Within HSE06//r2SCAN+rVV10, the removal of one surface atom as SiHCl2(g) on Si(111) terminated with 1 ML H (one per top Si atom) and loaded with 1.7 HCl/nm² (lateral cell area of 1.15 nm²) (remark: not checked against measurements; a rebuilt layer, which a real surface needn't reach; an upper bound) is found to have an E_removal (easiest site found, any ligands from the surface) of 2.75 eV. The removal of one surface atom as AsO(g) on GaAs(110) surface carrying 17.7 adsorbed oxygen atoms per nm², with no adsorbates beforehand (lateral cell area of 1.35 nm²) was studied in r2SCAN+rVV10 (remark: not checked against measurements; a rebuilt layer, which a real surface needn't reach; an upper bound), where its E_removal (easiest site found, any ligands from the surface) equals 4.00 eV.